PET-MAD-S 1.6 (machine-learned potential) run on Ni2 Pd1 Pt1 Si4 in Pm, monoclinic, -0.75% uniaxial strain parallel to [010] finished: mean atomic volume = 13.5 Å³/atom
PBEsol run on SiGeO4 in Cmmm, -0.75% biaxial strain in the (001) plane finished: wavenumber of the lowest-lying optical phonon at the Brillouin zone centre (negative if imaginary) = 179.3 cm⁻¹, average electronic part of the relative permittivity = 3.868, orientationally averaged refractive index in the long-wavelength limit = 1.967
PBEsol run on LaPd3B in Pm-3m finished: calculated VBM–CBM gap = 0.00 eV
PW91 run on C1 N1 Zr2 in P3m1, trigonal finished: average DOS within approximately ±0.4 eV of the Fermi level = 0.243 states/eV per atom